Simulation summary

We ran DFT-HSE06 on V_O + Cl near the interface of m-HfO₂(001) on amorphous SiO₂ (0.2 Å from interface 1 in m-HfO₂) (remark: one site in one model; shallow levels aren't counted; the defect moves or rebonds away from this site; includes a wider rearrangement of the stack; its depth differs with its charge) and found that its thermodynamically stable charge state at EF = E_VBM of monoclinic HfO₂ is 1 e and its most stable charge state with the Fermi level at the conduction-band minimum of monoclinic HfO₂ is -1 e.